Simulation summary

Within r²SCAN, Lu3ScB8 (P6/mmm) is found to have an enthalpy of formation of -0.8 eV per atom.
InCu2PSe4 (I-42m) was studied in HSE, where its enthalpy of formation equals -0.2 eV per atom.
Within TM, LiTlC (F-43m) is found to have an enthalpy of formation of 0.8 eV per atom.
Hf2ZrCN2 (I4mm) was studied in r²SCAN, where its enthalpy of formation equals -1.7 eV per atom.
WNb4 (C2/m) was studied in HSE, where its enthalpy of formation equals 0.0 eV per atom.
Al4GaN4As (Imm2) was studied in vdW-DF-cx (remark: doubtful: it includes the strain energy of another functional's geometry), where its enthalpy of formation equals -1.0 eV per atom.
TiIrCoAl (F-43m) was studied in HSE, where its enthalpy of formation equals -1.0 eV per atom.
ordered MgNbI0.5Br3.5 (Cm) was studied in HSE06+D3(BJ), where its enthalpy of formation equals -1.3 eV per atom.
PbSi7 (Cmm2) was studied in GGA-PBEsol, where its enthalpy of formation equals 0.2 eV per atom.
ordered Ta0.5Nb0.5W (P2/m) was studied in r²SCAN, where its enthalpy of formation equals -0.1 eV per atom.
Within HSE, KTlCu2Br4 (I222) is found to have an enthalpy of formation of -1.0 eV per atom.
Within r²SCAN, V6ZnSb (Pm-3) is found to have an enthalpy of formation of -0.1 eV per atom.
Within DFT-LDA, Ti2PdSi2 (Immm) is found to have an enthalpy of formation of -0.8 eV per atom.
Within WC, MgCu5 (P6/mmm) is found to have an enthalpy of formation of 0.0 eV per atom.
HRhS2 (Pmn21) was studied in rVV10, where its enthalpy of formation equals -0.4 eV per atom.
Within r²SCAN+D3(BJ), HfVI6 (P-31m) (remark: not the ground state) is found to have an enthalpy of formation of -1.2 eV per atom.
BiMoN3 (Cmcm) was studied in SevenNet-l3i5 (machine-learned potential), where its enthalpy of formation equals 0.2 eV per atom.
Within HSE, Ba2Al3Ge (P-6m2) (remark: doubtful: it includes the strain energy of another functional's geometry) is found to have an enthalpy of formation of -0.4 eV per atom.
Sc2PbTiO6 (R3) was studied in GGA-PBEsol, where its enthalpy of formation equals -2.9 eV per atom.
Al3Se2S2 (C2/m) was studied in r²SCAN+D3(BJ), where its enthalpy of formation equals -1.0 eV per atom.
TaW2Mo (Pm) was studied in r²SCAN+SOC, where its enthalpy of formation equals -0.1 eV per atom.
SrSnF6 (R-3m) was studied in r²SCAN+rVV10, where its enthalpy of formation equals -3.4 eV per atom.
InGa5As6 (Pmm2) was studied in DFT-LDA (remark: doubtful: it includes the strain energy of another functional's geometry), where its enthalpy of formation equals -0.3 eV per atom.
RbKAgAs (P21/m) was studied in rev-vdW-DF2, where its enthalpy of formation equals -0.4 eV per atom.
TaRhNiCu (I-4m2) was studied in r²SCAN-L, where its enthalpy of formation equals -0.3 eV per atom.
Within PBEsol+D3(BJ), RbZn2BO3Cl2 (R32) (remark: doubtful: it includes the strain energy of another functional's geometry) is found to have an enthalpy of formation of -1.9 eV per atom.
Within PET-OMat-S (machine-learned potential), ordered Cs0.75Rb0.25Br (Cmmm) is found to have an enthalpy of formation of -1.9 eV per atom.
Within rMS-RPBEl, MgAgPtZn (F-43m) is found to have an enthalpy of formation of -0.4 eV per atom.
LiSr2AgO4 (P4/mmm) was studied in rVV10, where its enthalpy of formation equals -2.0 eV per atom.
Within r²SCAN, InGeSbI6 (P312) is found to have an enthalpy of formation of -0.5 eV per atom.
Within r²SCAN, SnSi3 (Pmmn) is found to have an enthalpy of formation of 0.1 eV per atom.
Within PBEsol+D3(BJ), ordered In0.25Ga0.5Al0.25P (Pmm2) (remark: doubtful: it includes the strain energy of another functional's geometry) is found to have an enthalpy of formation of -0.3 eV per atom.